When Cu2AlGaS4 (space group P2221) (2 + 2 superlattice) is calculated with BEEF-vdW, the median energy of optical excitations is 5.484 eV.
We ran BLYP on tetragonal lead titanium oxide (space group P4mm, tetragonal) and found that its median energy of optical excitations is 5.835 eV.
We ran HSE06+BSE on CaBi2O4 (space group C2/m) and found that its median energy of optical excitations is 6.016 eV.
We ran DFT (PBEsol) on TiGeO4 (space group I41/a, tetragonal) and found that its median energy of optical excitations is 5.912 eV.
When tetragonal potassium niobium oxide is calculated with r²SCAN+rVV10, the median energy of optical excitations is 6.052 eV.
When Mg4ZnHgAs4 (space group P3m1) (1 + 1 superlattice) is calculated with HSEsol, the median energy of optical excitations is 3.733 eV.
We ran DFT (PBEsol) on LaGaTeSe (space group Pm, monoclinic) (2/2 SL) and found that its median energy of optical excitations is 3.147 eV.
We ran hybrid DFT (HSE06) on AlGaTe3 (space group Imm2, orthorhombic) (1/1 SL) and found that its median energy of optical excitations is 5.365 eV.
We ran DFT (PBEsol) on LaLuK2F8 (space group P4/mmm, tetragonal) (1/1 SL) and found that its median energy of optical excitations is 12.39 eV.
When ScGaInAlN4 (space group P1) (2 + 2 superlattice) is calculated with DFT (r2SCAN), the median energy of optical excitations is 6.827 eV.
When Cd2C3 (space group C2/m, monoclinic) is calculated with M11-L, the median energy of optical excitations is 4.356 eV.
When BaPbTi2O6 (space group P4mm, tetragonal) (2/2 SL) is calculated with DFT (r2SCAN), the median energy of optical excitations is 6.326 eV.
We ran DFT (PBEsol) on Zr2HfGeO8 (space group I-4, tetragonal) (1/1 SL) and found that its median energy of optical excitations is 8.410 eV.
We ran DFT (PBEsol) on Ga2S2Te (space group I41md) and found that its median energy of optical excitations is 4.944 eV.
We ran sX-LDA on K2Na2PoTe (space group P4mm, tetragonal) (1/1 SL) and found that its median energy of optical excitations is 4.532 eV.
When cesium cyanide (space group R3m, rhombohedral) is calculated with hybrid DFT (HSE06), the median energy of optical excitations is 12.71 eV.
We ran DD-RSH-CAM on ZrHfO4 (space group I41/a, tetragonal) (remark: doubtful: a label or description may not fit the structure that was computed) and found that its median energy of optical excitations is 11.35 eV.
When TiSnO4 (space group P2/c, monoclinic) (1/1 SL) is calculated with hybrid DFT (HSE06), the median energy of optical excitations is 8.468 eV.
We ran MVS on SnGeSe4 (space group I-4, tetragonal) (3/3 SL) and found that its median energy of optical excitations is 5.710 eV.
We ran vdW-DF-cx on cubic perovskite strontium titanium oxide and found that its median energy of optical excitations is 5.342 eV.
We ran hybrid DFT (HSE06) on molybdenum dioxide (space group R3m, rhombohedral) and found that its median energy of optical excitations is 5.081 eV.
We ran evGW0@r²SCAN on germanium(IV) sulfide (space group P42/nmc, tetragonal) and found that its median energy of optical excitations is 7.839 eV.
When SnSe2 (space group I-42d) is calculated with evGW@r²SCAN, the median energy of optical excitations is 6.097 eV.
We ran HSE12 on InGaPSb (space group P2221) and found that its median energy of optical excitations is 4.349 eV.
We ran DFT (PBEsol) on KScO2 (space group P63/mmc, hexagonal) and found that its median energy of optical excitations is 8.253 eV.
We ran CAM-B3LYP on Al2SeSCl2 (space group Pm, monoclinic) and found that its median energy of optical excitations is 11.85 eV.
We ran DFT (PBEsol) on cerium disulfide (space group Fm-3m, cubic) and found that its median energy of optical excitations is 2.110 eV.
We ran DFT (r2SCAN) on RbCuC2 (space group P4/mmm, tetragonal) and found that its median energy of optical excitations is 4.413 eV.
When K2ScInO4 (space group P-3m1, trigonal) (1/1 SL) is calculated with mBJ, the median energy of optical excitations is 9.769 eV.
When indium monoselenide (space group Pnnm, orthorhombic) is calculated with HSE06+BSE, the median energy of optical excitations is 3.533 eV.
We ran DFT (r2SCAN) on HfTiGe2O8 (space group I-4, tetragonal) (1/1 SL) and found that its median energy of optical excitations is 7.969 eV.
When KInO2 (space group P63/mmc, hexagonal) is calculated with DD-RSH-CAM, the median energy of optical excitations is 11.77 eV.